DFT results

| Crystal | Case | Theory | Remark | Electronic reaction energy [eV] | Reaction free energy with each gas at 1 bar (200 °C) [eV] | Reaction free energy with each gas at 1 bar (300 °C) [eV] | Reaction free energy with each gas at 1 bar (400 °C) [eV] |
|---|---|---|---|---|---|---|---|
| the reaction Ru(dmbd)(CO)3(g) + 2 CH3CH2OH(g) → Ru(s) + 2 CH3CHO(g) + 2 CH3CCH(g) + 3 HCHO(g) | dmbd: 2,3-dimethylbutadiene | rev-vdW-DF2 | this method missed its lab check, putting depositions too far uphill | 7.24 | 3.55 | 2.90 | 2.26 |
| reaction Cu(hfac)2(g) + 14 (CH3)2NNH2(g) → Cu(s) + 14 CH3NCH2(g) + 6 HCN(g) + 4 CO(g) + 13 H2(g) + 4 N2(g) + 12 HF(g) | hfac: hexafluoroacetylacetonate | optB88-vdW//rev-vdW-DF2 | this method missed its lab check, putting depositions too far uphill | 10.75 | -21.78 | -27.44 | -33.16 |
| reaction Cu(acac)2(g) + 3/2 [AlCl3]2(g) + 5/2 H2(g) → CuAl(s) + 2 Al(acac)Cl2(g) + 5 HCl(g) | acac: acetylacetonate | rev-vdW-DF2 | this method missed its lab check, putting depositions too far uphill | 0.79 | -0.59 | -0.88 | -1.16 |
| reaction Co(CH₂CHCH₂)(CO)₃(g) + 6 H₂O(g) → Co(s) + 3 CO₂(g) + 3 CO(g) + 17/2 H₂(g) | - | r2SCAN+rVV10//rev-vdW-DF2 | this method missed its lab check, putting depositions too far uphill | 5.76 | -0.04 | -0.91 | -1.79 |
| reaction Ir(hfac)(CO)2(g) + 3/4 AlH3(N(CH3)3)(g) → Ir(s) + 3/4 AlH2(hfac)(g) + 1/2 CF3CHO(g) + 3/4 N(CH3)3(g) + 1/8 C2H4(g) + 2 CO(g) | hfac: hexafluoroacetylacetonate | optB88-vdW//rev-vdW-DF2 | this method missed its lab check, putting depositions too far uphill | 0.69 | -1.22 | -1.58 | -1.95 |
| reaction MoCp2Cl2(g) + 2 AlH3(N(CH3)3)(g) → Mo(s) + 2 AlCl(g) + 2 N(CH3)3(g) + 5/2 CH2CHCCH(g) + 3 H2(g) | - | rev-vdW-DF2 | this method missed its lab check, putting depositions too far uphill | 7.27 | 1.81 | 0.77 | -0.27 |
| the reaction W((CH3)3CN)2(N(CH3)2)2(g) + 4 N2H4(g) → W(s) + 12 HCN(g) + 17 H2(g) | - | r2SCAN+rVV10//rev-vdW-DF2 | this method missed its lab check, putting depositions too far uphill | 23.23 | 2.94 | -0.35 | -3.68 |
| reaction 2 MoI4(g) + (CH3)2NNH2(g) → Mo2N(s) + CH3NCH2(g) + 3/2 H2(g) + 4 I2(g) | - | rev-vdW-DF2 | this method missed its lab check, putting depositions too far uphill | 1.37 | -0.99 | -1.38 | -1.77 |
| the reaction Pt(CH3)2(CO)2(g) + 7/2 O2(g) → Pt(s) + 2 CO2(g) + 2 CO(g) + 3 H2O(g) | - | optB88-vdW//rev-vdW-DF2 | this method missed its lab check, putting depositions too far uphill | -13.76 | -15.14 | -15.44 | -15.73 |
| reaction NiCp(NO)(g) + 2 SiH3N(CH3)2(g) → NiSi2(s) + 3/5 CpH(g) + C2H2(g) + 3 HCN(g) + CO(g) + 36/5 H2(g) | - | optB88-vdW//rev-vdW-DF2 | this method missed its lab check, putting depositions too far uphill | 6.54 | -1.02 | -2.31 | -3.62 |
| reaction Rh(Me-amd)(CO)2(g) + AlH3(N(CH3)3)(g) → Rh(s) + AlH2(Me-amd)(g) + N(CH3)3(g) + 2 CO(g) + 1/2 H2(g) | Me-amd: N,N'-dimethylacetamidinate | r2SCAN+rVV10//rev-vdW-DF2 | this method missed its lab check, putting depositions too far uphill | 0.55 | -1.26 | -1.60 | -1.94 |
| reaction 5 MoCl5(g) + 34/3 SiH3CH3(g) → Mo5Si3(s) + 25/3 SiCl3CH3(g) + 31/2 H2(g) + 3 CH4(g) | - | rev-vdW-DF2 | this method missed its lab check, putting depositions too far uphill | -22.88 | -27.46 | -28.34 | -29.24 |
| reaction Mo(C6H6)2(g) + NH3(g) → MoN(s) + 6 C2H2(g) + 3/2 H2(g) | - | RPBE//rev-vdW-DF2 | this method missed its lab check, putting depositions too far uphill | 11.75 | 6.53 | 5.61 | 4.68 |
| reaction Ni(iPr-dad)2(g) + 1/3 Si3H8(g) → NiSi(s) + 2 iPr-dad(g) + 4/3 H2(g) | iPr-dad: 1,4-diisopropyl-1,4-diazabutadiene | r2SCAN+rVV10//rev-vdW-DF2 | this method missed its lab check, putting depositions too far uphill | -0.29 | -1.92 | -2.23 | -2.54 |
| the reaction 4/3 Al(CH3CH(CH2)CH3)3(g) + 1/2 [RhCl(CO)2]2(g) → RhAl(s) + 1/3 AlCl3(g) + 4 CH3C(CH2)CH3(g) + 2 CO(g) + 2 H2(g) | - | optB88-vdW//rev-vdW-DF2 | this method missed its lab check, putting depositions too far uphill | 1.41 | -3.75 | -4.68 | -5.60 |
| the reaction 5 Ta(CH3)3Cl2(g) + 25/3 NH3(g) → Ta5N6(s) + 7/6 N2(g) + 15 CH4(g) + 10 HCl(g) | - | RPBE//rev-vdW-DF2 | this method missed its lab check, putting depositions too far uphill | -8.83 | -15.86 | -17.04 | -18.20 |
| overall reaction HfBr₄(g) + SiCl₄(g) + 4H₂(g) = HfSi(s) + 4HBr(g) + 4HCl(g) | - | rev-vdW-DF2 | this method missed its lab check, putting depositions too far uphill | 6.85 | 5.35 | 5.04 | 4.75 |
| the reaction Sc(acac)3(g) + SiH4(g) → ScSi(s) + 9/2 C2H2(g) + 6 CO(g) + 8 H2(g) | acac: acetylacetonate | RPBE//rev-vdW-DF2 | this method missed its lab check, putting depositions too far uphill | 22.06 | 8.54 | 6.18 | 3.80 |
| the reaction 5 Al(CH3CH(CH2)CH3)3(g) + Ti(N(CH3)2)2Cl2(g) → Al3Ti(s) + 2 AlCl(g) + 15 CH3C(CH2)CH3(g) + 2 CH3NCH2(g) + 17/2 H2(g) | - | RPBE//rev-vdW-DF2 | this method missed its lab check, putting depositions too far uphill | 11.59 | -5.94 | -9.05 | -12.17 |
| reaction Ti(N(CH3)2)2Cl2(g) + 6 SiHCl3(g) → TiSi2(s) + 3 SiCl4(g) + 2 CH3NCH2(g) + SiCl2(g) + H2(g) + 6 HCl(g) | - | RPBE//rev-vdW-DF2 | this method missed its lab check, putting depositions too far uphill | 8.54 | 4.45 | 3.70 | 2.95 |
| reaction MoF6(g) + 7 Si2Cl6(g) → MoSi2(s) + 21/2 SiCl4(g) + 3/2 SiF4(g) | - | rev-vdW-DF2 | this method missed its lab check, putting depositions too far uphill | -8.02 | -10.13 | -10.51 | -10.88 |